Relaxed structures from a DFT study of As on In's site near the interface of HfO2 on In-terminated InAs(001)

They can include metastable forms and reference structures, such as a clean host or a free molecule. Learned potentials proposed many of the starting structures, and made any amorphous part.

A periodic cell (As41H2Hf42In47O95, charge +2), relaxed in r2SCAN:
227
Lattice="12.2171 0 0 0 12.2171 0 -0.5656 0.4822 28.2393" pbc="T T T"
O 0.843 0.677 0.048
In 5.825 3.107 0.086
In 11.96 2.716 0.202
In 8.473 6.815 0.423
In 9.248 11.854 0.439
In 2.72 6.476 0.73
In 2.791 12.224 0.727
As 10.545 7.929 1.553
As 1.144 4.582 1.655
As 7.177 4.812 1.695
As 10.317 1.575 1.841
As 4.495 8.01 1.81
As 7.319 10.747 1.804
As 4.544 1.551 1.89
As 1.229 10.535 2.01
In 2.871 3.157 3.083
In 11.797 6.189 3.068
In 8.719 3.236 3.192
In 8.966 9.238 3.254
In 11.933 12.228 3.29
In 5.777 6.335 3.359
In 2.907 9.204 3.491
In 5.942 12.263 3.469
As 1.388 1.558 4.665
As 10.3 4.744 4.711
As 4.125 4.75 4.817
As 1.225 7.526 4.758
As 7.368 1.722 4.913
As 7.427 7.737 4.869
As 10.416 10.768 4.885
As 4.352 10.793 5.01
As 1.937 5.4 5.818
In 11.815 2.976 5.876
In 2.775 0.141 6.431
In 8.908 0.125 6.408
In 5.781 3.259 6.404
In 8.895 6.207 6.427
In 5.874 9.201 6.414
In 12.013 9.215 6.355
As 10.545 1.709 7.83
As 4.291 1.723 7.921
As 10.486 7.738 7.899
As 1.336 10.738 7.909
As 7.314 4.779 7.953
As 7.403 10.765 7.977
As 2.379 5.856 8.128
As 4.179 7.604 8.118
In 9.038 3.313 9.32
In 5.885 0.197 9.412
In -0.15 12.361 9.366
In 3.056 3.443 9.498
In 9.045 9.296 9.509
In 5.921 6.325 9.636
In -0.051 6.572 9.554
In 2.897 9.371 9.601
As 1.327 1.83 10.784
As 7.512 1.752 10.781
As 10.551 4.872 10.864
As 10.687 10.766 10.976
As 4.467 10.893 11.028
As 7.482 7.846 11.093
As 4.409 4.876 11.215
As 1.383 7.967 11.24
In 8.955 12.282 12.194
In 2.83 0.269 12.347
In 11.957 3.237 12.371
In 6.107 3.291 12.404
In 9.024 6.307 12.595
In 6.008 9.411 12.672
In 2.81 6.373 12.788
In -0.031 9.482 12.888
As 4.545 1.694 13.699
As 10.24 1.735 13.706
As 7.802 10.824 13.989
As 1.267 4.58 14.054
As 7.436 4.742 14.155
As 10.618 7.682 14.207
As 4.346 8.008 14.227
As 1.541 11.197 14.252
In 6.048 12.364 15.135
In 11.794 0.482 15.335
In 3.147 3.185 15.273
In 8.553 2.738 15.519
In 11.551 5.546 15.535
In 5.654 6.131 15.516
In 9.472 9.374 15.851
In 3.247 9.78 15.963
O 11.097 10.816 16.036
O 10.095 4.15 16.143
O 3.956 4.95 16.058
O 5.172 10.833 16.227
O 6.716 1.732 16.44
O 2.771 1.721 16.631
O -0.111 2.042 16.783
H 8.123 9.341 16.922
O 9.467 1.69 17.177
O 1.582 9.289 17.296
O 10.871 8.389 17.552
O 11.802 5.386 17.697
O 5.635 6.367 17.658
O 8.44 6.56 17.652
Hf -0.235 10.16 17.742
Hf 10.729 3.239 17.843
O 4.141 9.077 17.817
Hf 1.48 1.718 18.031
Hf 3.88 5.329 18.076
Hf 5.697 10.383 18.186
Hf 5.851 1.844 18.272
O 4.714 3.398 18.299
O 0.795 11.966 18.285
O 2.294 3.945 18.546
Hf 10.244 6.73 18.5
O 7.544 11.412 18.526
O 4.923 12.311 18.489
O 10.125 10.904 18.609
O 2.297 6.566 18.694
Hf 9.092 0.508 18.799
Hf 7.092 6.823 19.011
O 6.912 8.899 19.027
Hf 2.59 8.696 19.085
O 0.127 3.105 19.212
O 9.756 4.616 19.155
O 7.571 2.049 19.256
Hf 0.78 5.179 19.447
O 10.04 2.141 19.641
O 2.614 1.324 19.688
O 0.474 9.624 19.672
Hf 8.646 9.975 19.731
O 2.901 10.621 19.742
O 9.031 7.783 19.867
O 11.763 6.883 19.963
O 7.234 5.083 20.082
O 4.37 5.153 20.052
Hf 3.492 3.25 20.229
O 4.329 7.934 20.187
O 5.336 10.478 20.242
Hf 8.475 3.518 20.322
O 5.068 1.925 20.416
Hf 1.226 11.509 20.416
Hf 4.241 12.154 20.451
O 11.731 12.534 20.568
O 9 11.862 20.745
O 2.15 4.921 20.999
Hf 11.543 2.385 21.107
O 1.838 7.868 21.123
O 10.225 9.545 21.235
Hf -0.059 8.423 21.266
O -0.288 4.559 21.389
Hf 3.461 6.532 21.429
O 6.874 7.314 21.468
Hf 5.613 8.922 21.489
O 7.676 9.776 21.703
O 1.223 2.535 21.839
O 2.65 12.18 21.828
O 5.809 12.368 21.892
O 9.728 3.243 21.99
O 6.979 3.297 22.033
O 8.872 5.86 22.049
Hf 8.873 7.963 22.014
Hf 10.567 11.519 22.082
O 0.405 10.463 22.164
O 3.731 2.921 22.274
Hf 6.894 5.316 22.324
O 4.99 5.618 22.53
Hf 5.513 1.982 22.587
O 10.853 7.446 22.641
O 11.187 1.169 22.709
Hf 10.561 5.107 22.803
O 4.223 8.078 22.776
Hf 1.415 4.479 22.889
Hf 7.15 11.414 23.143
Hf 2.314 1.46 23.22
O 5.579 10.126 23.221
O 2.731 5.89 23.342
O 9.03 12.265 23.421
O 0.081 5.652 23.84
Hf 9.836 1.956 23.97
O 8.606 8.055 23.982
O 10.834 10.614 24.03
O 4.079 1.068 24.104
O 6.679 1.057 24.091
O 11.101 3.519 24.123
O 1.006 0.424 24.345
O 1.889 3.168 24.322
O 6.846 5.352 24.35
Hf 0.727 10.588 24.35
Hf 4.532 6.146 24.451
Hf 4.267 9.275 24.547
O 9.82 5.735 24.682
O 0.39 8.58 24.676
O 2.74 10.59 24.714
Hf 10.599 7.828 24.794
O 8.377 3.023 24.881
O 7.762 10.525 24.949
O 5.766 7.834 25.056
O 3.206 7.664 25.269
O 10.617 0.954 25.528
O 4.133 4.56 25.491
Hf 9.607 11.206 25.63
Hf 11.574 4.808 25.714
Hf 7.482 8.582 25.716
Hf 7.004 1.826 25.931
Hf 8.242 4.879 25.865
O 9.733 9.135 26.048
O 5.064 10.488 26.029
Hf 3.921 12.29 25.986
Hf 1.354 7.357 26.064
O 1.359 5.328 26.184
O 11.523 6.819 26.244
Hf 0.323 0.98 26.285
Hf 2.507 3.654 26.292
O 0.186 11.088 26.302
O 2.403 1.421 26.497
O 8.184 0.474 26.646
O 0.25 3.101 26.568
O 8.069 6.749 26.625
O 5.248 1.358 26.722
O 6.912 3.644 26.961
O 10.022 4.321 26.968
H 2.903 6.684 27.401
O 1 8.42 27.72
O 6.88 8.892 27.657
O 10.056 11.172 27.663
O 3.488 11.466 27.835
O 3.284 3.993 28.041
In -0.477 9.936 28.083
In 5.162 10.113 28.175

A periodic cell (As41H2Hf42In47O95, charge +1, net moment 1 μB), relaxed in r2SCAN:
227
Lattice="12.2171 0 0 0 12.2171 0 -0.5656 0.4822 28.2393" pbc="T T T"
O 0.874 0.707 0.05
In 12.01 2.754 0.224
In 5.893 3.241 0.177
In 8.638 6.889 0.408
In 9.295 11.897 0.439
In 2.848 0.091 0.728
In 2.763 6.533 0.757
As 10.691 7.965 1.636
As 1.209 4.623 1.685
As 7.374 4.887 1.683
As 10.37 1.61 1.848
As 7.356 10.791 1.78
As 4.565 1.667 1.921
As 4.552 8.028 1.854
As 1.303 10.639 2.053
In 2.886 3.252 3.228
In 11.904 6.169 3.203
In 9.02 9.29 3.242
In 12.008 0.127 3.35
In 8.847 3.293 3.25
In 5.907 6.324 3.346
In 5.986 0.118 3.434
In 2.967 9.282 3.523
As 1.365 1.705 4.782
As 10.408 4.741 4.824
As 4.342 4.792 4.808
As 7.492 7.813 4.835
As 7.441 1.746 4.89
As 1.339 7.637 4.882
As 10.414 10.874 4.853
As 4.424 10.893 4.987
In 12.029 3.226 6.262
In 11.985 9.326 6.313
In 2.815 0.208 6.411
In 8.946 0.184 6.428
In 5.849 3.276 6.366
In 8.948 6.29 6.403
In 5.958 9.306 6.382
As 2 7.063 7.218
As 4.351 1.739 7.912
As 10.555 1.706 7.882
As 1.303 4.785 7.908
As 7.4 4.763 7.899
As 4.34 7.713 7.851
As 10.506 7.788 7.904
As 1.348 10.797 7.876
As 7.454 10.821 7.977
In 5.862 0.166 9.403
In 8.991 3.241 9.352
In -0.189 12.311 9.39
In 2.884 3.273 9.475
In 5.867 6.227 9.476
In 11.967 6.298 9.542
In 2.903 9.314 9.473
In 9.002 9.262 9.498
As 7.446 1.717 10.811
As 1.263 1.714 10.88
As 10.369 4.792 10.992
As 1.323 7.847 11.049
As 7.373 7.789 11.013
As 10.638 10.718 10.982
As 4.419 10.839 10.986
As 4.29 4.845 11.057
In 8.921 12.253 12.201
In 5.989 3.304 12.337
In 11.908 3.203 12.404
In 2.805 12.389 12.375
In 8.877 6.292 12.619
In 5.955 9.369 12.621
In 2.755 6.361 12.686
In -0.03 9.372 12.781
As 4.494 1.674 13.681
As 10.208 1.685 13.734
As 1.233 4.587 14.036
As 7.742 10.779 13.966
As 7.329 4.695 14.147
As 10.562 7.658 14.165
As 4.289 7.971 14.185
As 1.503 11.085 14.239
In 6.014 12.352 15.118
In 11.8 0.438 15.325
In 3.096 3.171 15.252
In 8.521 2.723 15.511
In 11.509 5.545 15.519
In 5.589 6.112 15.5
In 9.449 9.376 15.807
In 3.233 9.742 15.954
O 11.073 10.796 16.047
O 10.065 4.138 16.134
O 3.907 4.926 16.065
O 5.15 10.821 16.225
O 6.691 1.706 16.437
O 2.733 1.709 16.617
O -0.14 2.012 16.783
H 8.146 9.337 16.933
O 9.432 1.694 17.189
O 1.571 9.266 17.309
O 10.871 8.369 17.553
O 11.785 5.378 17.688
O 5.617 6.349 17.651
O 8.431 6.551 17.655
Hf -0.253 10.135 17.745
Hf 10.71 3.229 17.833
O 4.133 9.061 17.815
Hf 1.456 1.702 18.028
Hf 3.866 5.307 18.077
Hf 5.685 10.374 18.181
Hf 5.843 1.83 18.273
O 4.697 3.375 18.297
O 0.785 11.95 18.283
Hf 10.235 6.724 18.504
O 7.533 11.406 18.531
O 4.911 12.299 18.491
O 2.279 3.928 18.551
O 10.119 10.898 18.618
O 2.292 6.552 18.698
Hf 9.083 0.502 18.807
Hf 7.077 6.815 19.002
O 6.907 8.892 19.016
Hf 2.583 8.685 19.087
O 0.111 3.096 19.204
O 9.749 4.606 19.154
O 7.558 2.042 19.266
Hf 0.767 5.17 19.442
O 10.031 2.133 19.647
O 2.596 1.298 19.682
O 0.464 9.622 19.677
Hf 8.638 9.968 19.731
O 2.898 10.605 19.749
O 9.026 7.787 19.865
O 11.759 6.878 19.968
O 4.362 5.127 20.052
O 7.233 5.083 20.081
Hf 3.47 3.233 20.234
O 4.338 7.921 20.185
O 5.335 10.468 20.243
Hf 8.469 3.512 20.326
O 5.049 1.912 20.42
Hf 1.224 11.509 20.41
Hf 4.238 12.141 20.456
O 11.728 12.531 20.569
O 8.996 11.859 20.753
O 2.14 4.923 20.992
Hf 11.54 2.383 21.107
O 1.842 7.868 21.118
O 10.225 9.544 21.242
Hf -0.056 8.423 21.271
O -0.291 4.551 21.387
Hf 3.463 6.521 21.419
O 6.88 7.313 21.473
Hf 5.616 8.916 21.494
O 7.675 9.774 21.699
O 1.234 2.534 21.823
O 2.65 12.178 21.831
O 5.809 12.363 21.895
O 9.728 3.241 21.994
O 6.976 3.298 22.03
O 8.881 5.86 22.044
Hf 8.878 7.964 22.015
Hf 10.572 11.519 22.086
O 0.406 10.464 22.169
O 3.731 2.931 22.278
Hf 6.903 5.316 22.329
O 4.999 5.622 22.518
Hf 5.511 1.979 22.59
O 10.859 7.45 22.649
O 11.196 1.172 22.712
Hf 10.565 5.107 22.807
O 4.229 8.072 22.778
Hf 1.419 4.478 22.886
Hf 7.158 11.42 23.144
Hf 2.322 1.465 23.22
O 5.589 10.122 23.229
O 2.735 5.889 23.325
O 9.041 12.268 23.422
O 0.09 5.653 23.834
Hf 9.845 1.957 23.979
O 8.609 8.066 23.979
O 10.846 10.628 24.045
O 4.086 1.068 24.096
O 6.698 1.072 24.081
O 11.111 3.522 24.125
O 1.886 3.171 24.324
O 6.863 5.362 24.348
O 1.025 0.431 24.354
Hf 4.535 6.153 24.435
Hf 0.734 10.597 24.365
Hf 4.272 9.269 24.552
O 9.835 5.744 24.68
O 0.393 8.592 24.691
O 2.751 10.591 24.715
Hf 10.6 7.836 24.804
O 8.393 3.038 24.881
O 7.765 10.542 24.953
O 5.768 7.83 25.068
O 3.202 7.662 25.261
O 4.147 4.548 25.436
O 10.641 0.961 25.531
Hf 9.615 11.213 25.646
Hf 11.594 4.818 25.713
Hf 7.485 8.597 25.718
Hf 7.01 1.834 25.935
Hf 8.259 4.888 25.874
O 9.722 9.144 26.046
O 5.062 10.458 26.049
Hf 3.923 12.272 25.991
Hf 1.361 7.377 26.091
O 1.381 5.345 26.183
Hf 0.345 1.004 26.292
Hf 2.542 3.673 26.292
O 11.536 6.828 26.252
O 0.224 11.11 26.319
O 2.43 1.447 26.507
O 8.219 0.497 26.639
O 0.272 3.125 26.578
O 8.11 6.771 26.614
O 5.281 1.291 26.696
O 6.916 3.653 26.959
O 10.04 4.343 26.967
H 2.909 6.718 27.412
O 1.024 8.457 27.739
O 6.946 8.918 27.668
O 10.087 11.182 27.672
O 3.507 11.493 27.853
O 3.364 4.067 28.002
In -0.402 10.014 28.149
In 5.186 10.117 28.198

A periodic cell (As41H2Hf42In47O95, charge +2), relaxed in HSE06:
227
Lattice="12.2171 0 0 0 12.2171 0 -0.5656 0.4822 28.2393" pbc="T T T"
O 0.878 0.717 0.056
In 11.986 2.753 0.213
In 5.886 3.288 0.18
In 8.599 6.891 0.431
In 9.305 11.884 0.444
In 2.858 0.136 0.733
In 2.735 6.547 0.761
As 10.67 7.969 1.65
As 1.19 4.635 1.691
As 7.319 4.903 1.754
As 4.526 8.046 1.844
As 7.363 10.801 1.806
As 10.365 1.606 1.861
As 4.548 1.735 1.961
As 1.301 10.671 2.055
In 11.882 6.17 3.193
In 2.806 3.246 3.251
In 8.834 3.287 3.256
In 9.021 9.295 3.256
In 5.976 0.146 3.422
In 11.984 0.117 3.362
In 5.87 6.402 3.375
In 2.97 9.315 3.5
As 1.342 1.683 4.81
As 10.417 4.729 4.824
As 7.429 1.753 4.905
As 4.245 4.856 4.93
As 1.381 7.636 4.897
As 7.495 7.82 4.862
As 10.458 10.82 4.888
As 4.436 10.892 4.979
In 12.022 3.216 6.271
In 2.834 0.195 6.396
In 8.958 0.169 6.406
In 5.864 3.245 6.436
As 2.81 6.262 6.402
In 8.948 6.262 6.387
In 5.964 9.316 6.382
In 12.018 9.289 6.396
As 1.361 4.837 7.848
As 4.281 7.706 7.823
As 4.336 1.716 7.927
As 10.543 1.708 7.881
As 7.402 4.774 7.911
As 10.478 7.779 7.901
As 1.337 10.827 7.878
As 7.457 10.821 7.972
In 8.991 3.241 9.359
In 12.004 12.322 9.4
In 5.866 12.367 9.41
In 2.877 3.266 9.468
In 5.856 6.226 9.473
In 12.006 6.376 9.502
In 2.797 9.296 9.451
In 8.993 9.269 9.502
As 7.447 1.711 10.806
As 1.267 1.704 10.87
As 10.438 4.797 10.932
As 4.409 10.773 10.927
As 4.29 4.832 11.042
As 7.374 7.779 10.997
As 10.629 10.716 10.981
As 1.323 7.838 11.073
In 8.909 12.246 12.207
In 5.985 3.285 12.334
In 2.815 12.351 12.341
In 11.92 3.195 12.396
In 8.902 6.272 12.579
In 5.954 9.354 12.61
In 2.777 6.343 12.689
In -0.042 9.376 12.786
As 4.488 1.646 13.657
As 10.215 1.678 13.719
As 1.243 4.582 14.019
As 7.731 10.764 13.954
As 7.344 4.683 14.115
As 10.569 7.638 14.144
As 4.299 7.956 14.179
As 1.507 11.072 14.219
In 6.011 12.339 15.113
In 3.102 3.159 15.229
In 11.805 0.429 15.311
In 8.534 2.72 15.499
In 11.523 5.534 15.51
In 5.598 6.088 15.487
In 9.493 9.346 15.817
O 3.928 4.899 16.048
In 3.238 9.73 15.955
O 11.095 10.789 16.035
O 10.089 4.128 16.108
O 5.134 10.824 16.222
O 6.684 1.695 16.417
O 2.709 1.724 16.597
O -0.15 1.975 16.788
H 8.147 9.341 16.882
O 9.419 1.712 17.183
O 1.581 9.279 17.305
O 10.873 8.37 17.541
O 5.633 6.331 17.628
O 8.443 6.556 17.649
O 11.788 5.381 17.675
Hf -0.244 10.141 17.748
Hf 10.713 3.229 17.823
O 4.135 9.059 17.81
Hf 1.458 1.702 18.027
Hf 3.876 5.299 18.065
Hf 5.684 10.371 18.181
Hf 5.85 1.823 18.264
O 4.705 3.369 18.305
O 0.791 11.947 18.3
O 2.288 3.928 18.547
Hf 10.242 6.722 18.5
O 7.539 11.401 18.524
O 4.921 12.296 18.493
O 10.118 10.895 18.603
O 2.302 6.547 18.683
Hf 9.083 0.502 18.797
Hf 7.088 6.818 18.988
O 6.918 8.892 18.992
O 9.748 4.599 19.133
Hf 2.59 8.685 19.088
O 0.114 3.099 19.194
O 7.563 2.04 19.253
Hf 0.782 5.171 19.432
O 10.035 2.131 19.637
O 2.609 1.311 19.675
O 0.471 9.617 19.675
Hf 8.639 9.972 19.729
O 2.903 10.603 19.757
O 9.025 7.785 19.863
O 4.361 5.138 20.039
O 11.76 6.87 19.96
O 7.247 5.092 20.082
Hf 3.492 3.232 20.22
O 4.331 7.932 20.196
O 5.343 10.467 20.241
Hf 8.471 3.511 20.313
O 5.064 1.903 20.416
Hf 1.226 11.501 20.414
Hf 4.243 12.14 20.455
O 11.738 12.53 20.588
O 9.01 11.854 20.734
O 2.146 4.909 20.985
Hf 11.536 2.382 21.104
O 1.835 7.857 21.104
O 10.22 9.539 21.24
Hf -0.06 8.418 21.264
O -0.289 4.547 21.392
Hf 3.463 6.518 21.419
O 6.878 7.318 21.475
Hf 5.612 8.918 21.504
O 7.671 9.776 21.703
O 1.213 2.529 21.849
O 2.647 12.182 21.824
O 5.799 12.358 21.913
O 9.724 3.249 21.981
O 6.974 3.3 22.023
Hf 8.872 7.965 22.015
O 8.878 5.868 22.056
Hf 10.568 11.516 22.086
O 0.398 10.452 22.171
O 3.729 2.903 22.265
Hf 6.902 5.318 22.321
O 4.998 5.617 22.521
Hf 5.515 1.974 22.593
O 11.162 1.175 22.707
O 10.857 7.455 22.652
Hf 10.56 5.101 22.808
O 4.23 8.063 22.79
Hf 1.416 4.47 22.877
Hf 2.325 1.463 23.221
O 5.579 10.114 23.238
Hf 7.141 11.415 23.172
O 2.729 5.889 23.311
O 9.029 12.248 23.426
O 0.081 5.633 23.832
Hf 9.83 1.949 23.986
O 8.608 8.067 23.983
O 4.082 1.069 24.111
O 6.698 1.075 24.093
O 11.077 3.521 24.134
O 10.844 10.625 24.054
O 1.887 3.171 24.324
O 6.872 5.358 24.345
O 1.022 0.433 24.362
Hf 4.521 6.163 24.428
Hf 0.727 10.601 24.371
Hf 4.264 9.266 24.564
O 9.83 5.747 24.69
O 0.386 8.598 24.706
O 2.743 10.589 24.721
Hf 10.596 7.839 24.8
O 8.385 3.028 24.911
O 7.749 10.536 24.976
O 5.759 7.834 25.078
O 3.191 7.66 25.27
O 4.135 4.567 25.439
O 10.632 0.949 25.531
Hf 11.585 4.819 25.712
Hf 7.489 8.58 25.728
Hf 9.606 11.203 25.651
Hf 8.249 4.887 25.871
Hf 7.003 1.829 25.957
O 9.702 9.135 26.047
Hf 3.908 12.275 26.002
Hf 1.347 7.38 26.098
O 5.03 10.458 26.071
O 1.37 5.35 26.187
O 11.535 6.828 26.243
Hf 0.34 1.009 26.293
Hf 2.537 3.684 26.285
O 0.232 11.118 26.329
O 2.422 1.452 26.517
O 0.262 3.128 26.586
O 8.216 0.493 26.664
O 5.278 1.278 26.701
O 8.084 6.755 26.654
O 6.902 3.651 26.981
O 10.043 4.342 26.98
H 2.894 6.713 27.429
O 6.932 8.916 27.68
O 10.089 11.167 27.681
O 0.999 8.453 27.756
O 3.522 11.526 27.893
O 3.366 4.059 27.999
In -0.386 10.036 28.155
In 5.202 10.146 28.202

A periodic cell (As41H2Hf42In47O95, charge +1, net moment 1 μB), relaxed in HSE06:
227
Lattice="12.2171 0 0 0 12.2171 0 -0.5656 0.4822 28.2393" pbc="T T T"
O 0.894 0.727 0.051
In 12.017 2.759 0.23
In 5.897 3.285 0.205
In 8.606 6.89 0.421
In 9.305 11.885 0.45
In 2.861 0.113 0.748
In 2.738 6.541 0.769
As 10.66 7.971 1.639
As 1.2 4.632 1.714
As 7.351 4.903 1.742
As 7.362 10.792 1.799
As 10.376 1.607 1.856
As 4.558 1.705 1.944
As 4.524 8.036 1.864
As 1.304 10.676 2.058
In 11.886 6.199 3.202
In 2.853 3.239 3.257
In 8.85 3.285 3.264
In 9.017 9.288 3.263
In 5.973 0.126 3.43
In 11.993 0.124 3.373
In 5.879 6.364 3.378
In 2.93 9.282 3.522
As 1.351 1.695 4.815
As 10.428 4.73 4.827
As 7.444 1.733 4.896
As 4.303 4.801 4.893
As 1.306 7.65 4.882
As 7.485 7.819 4.866
As 10.45 10.828 4.884
As 4.43 10.867 4.981
In 12.035 3.226 6.299
In 2.841 0.191 6.395
In 8.967 0.172 6.408
In 5.876 3.238 6.404
As 2.817 6.261 6.402
In 8.949 6.262 6.386
In 5.964 9.313 6.42
In 12.01 9.291 6.377
As 4.343 1.722 7.923
As 10.546 1.703 7.884
As 1.331 4.82 7.889
As 7.401 4.772 7.91
As 4.335 7.744 7.885
As 10.48 7.781 7.905
As 1.346 10.815 7.878
As 7.471 10.836 7.977
In 8.998 3.249 9.353
In 12.021 12.321 9.393
In 5.869 12.375 9.409
In 2.862 3.271 9.457
In 5.876 6.256 9.477
In 12.008 6.36 9.498
In 2.841 9.306 9.455
In 8.997 9.272 9.501
As 7.454 1.718 10.808
As 1.277 1.697 10.882
As 10.432 4.803 10.944
As 4.302 4.833 11.03
As 7.401 7.778 11.021
As 10.643 10.715 10.98
As 4.419 10.797 10.953
As 1.334 7.843 11.061
In 8.938 12.265 12.193
In 5.992 3.296 12.329
In 11.928 3.2 12.386
In 2.822 12.361 12.356
In 8.923 6.278 12.596
In 5.957 9.346 12.605
In 2.788 6.344 12.668
In -0.026 9.368 12.775
As 4.491 1.665 13.665
As 10.227 1.689 13.726
As 7.722 10.799 13.937
As 1.243 4.596 14.015
As 7.348 4.69 14.122
As 10.577 7.657 14.16
As 4.302 7.957 14.18
As 1.513 11.071 14.224
In 6.001 12.356 15.122
In 3.093 3.17 15.23
In 11.818 0.432 15.308
In 8.538 2.731 15.498
In 11.528 5.547 15.514
In 5.599 6.091 15.489
In 9.436 9.432 15.725
In 3.238 9.732 15.951
O 11.081 10.8 16.032
O 10.095 4.136 16.111
O 3.925 4.906 16.053
O 5.14 10.827 16.222
O 6.686 1.7 16.428
O 2.705 1.728 16.594
O -0.151 1.978 16.789
H 8.194 9.32 16.907
O 9.416 1.721 17.185
O 1.58 9.28 17.303
O 5.632 6.335 17.631
O 10.899 8.364 17.566
O 11.791 5.382 17.68
O 8.444 6.549 17.654
Hf -0.26 10.124 17.738
Hf 10.714 3.233 17.823
O 4.134 9.064 17.807
Hf 1.456 1.698 18.026
Hf 3.874 5.304 18.067
Hf 5.683 10.374 18.181
Hf 5.85 1.827 18.27
O 4.705 3.373 18.306
O 0.794 11.949 18.302
O 2.289 3.934 18.548
Hf 10.245 6.729 18.5
O 7.54 11.403 18.52
O 4.921 12.3 18.494
O 10.12 10.902 18.604
O 2.301 6.552 18.685
Hf 9.084 0.505 18.797
Hf 7.089 6.818 18.99
O 6.917 8.894 18.989
O 9.751 4.596 19.137
Hf 2.586 8.689 19.083
O 0.115 3.099 19.195
O 7.564 2.04 19.259
Hf 0.78 5.172 19.434
O 10.037 2.13 19.639
O 2.614 1.317 19.673
O 0.471 9.618 19.671
Hf 8.641 9.973 19.723
O 2.905 10.605 19.756
O 9.024 7.789 19.862
O 4.362 5.141 20.04
O 11.759 6.867 19.968
O 7.247 5.091 20.081
Hf 3.49 3.235 20.22
O 4.332 7.935 20.192
O 5.343 10.471 20.24
Hf 8.473 3.513 20.315
O 5.063 1.905 20.418
Hf 1.222 11.5 20.405
Hf 4.24 12.143 20.456
O 11.738 12.532 20.588
O 9.01 11.855 20.731
O 2.146 4.912 20.984
Hf 11.537 2.384 21.104
O 1.836 7.862 21.102
O 10.221 9.541 21.237
Hf -0.06 8.422 21.264
O -0.288 4.546 21.392
Hf 3.462 6.523 21.415
O 6.878 7.32 21.472
Hf 5.613 8.92 21.501
O 7.672 9.778 21.698
O 1.215 2.53 21.845
O 2.643 12.185 21.819
O 5.799 12.359 21.911
O 6.972 3.302 22.024
O 9.725 3.252 21.981
Hf 8.873 7.968 22.013
O 8.879 5.87 22.051
Hf 10.568 11.518 22.085
O 0.394 10.452 22.168
O 3.729 2.908 22.265
Hf 6.903 5.32 22.324
O 4.999 5.623 22.516
Hf 5.513 1.975 22.594
O 11.163 1.177 22.706
O 10.858 7.459 22.652
Hf 10.56 5.103 22.808
O 4.228 8.067 22.783
Hf 1.417 4.472 22.875
Hf 2.324 1.463 23.221
O 5.581 10.114 23.236
Hf 7.142 11.418 23.171
O 2.729 5.894 23.306
O 9.028 12.253 23.419
O 0.082 5.634 23.829
Hf 9.832 1.949 23.988
O 8.606 8.071 23.978
O 4.084 1.067 24.1
O 6.7 1.076 24.09
O 11.078 3.522 24.132
O 10.842 10.629 24.053
O 1.886 3.173 24.32
O 6.873 5.355 24.343
O 1.019 0.432 24.355
Hf 4.519 6.164 24.424
Hf 0.723 10.602 24.375
Hf 4.263 9.266 24.561
O 9.831 5.749 24.685
O 0.383 8.598 24.708
O 2.743 10.59 24.715
Hf 10.593 7.839 24.801
O 8.385 3.028 24.905
O 7.75 10.54 24.973
O 5.758 7.831 25.069
O 3.188 7.661 25.267
O 4.133 4.561 25.421
O 10.635 0.949 25.529
Hf 11.585 4.82 25.712
Hf 7.483 8.582 25.725
Hf 9.607 11.206 25.656
Hf 8.253 4.884 25.876
Hf 7.004 1.828 25.957
O 9.697 9.136 26.043
Hf 3.906 12.268 26
Hf 1.346 7.381 26.105
O 5.03 10.448 26.067
O 1.372 5.351 26.186
O 11.534 6.828 26.243
Hf 0.346 1.011 26.295
Hf 2.542 3.684 26.285
O 0.232 11.119 26.329
O 2.425 1.456 26.494
O 0.263 3.131 26.582
O 8.087 6.758 26.637
O 8.221 0.496 26.662
O 5.282 1.263 26.692
O 6.903 3.648 26.977
O 10.04 4.346 26.973
H 2.887 6.717 27.429
O 6.922 8.908 27.671
O 10.09 11.171 27.678
O 0.997 8.453 27.759
O 3.511 11.513 27.877
O 3.385 4.063 27.986
In -0.389 10.037 28.171
In 5.189 10.131 28.209
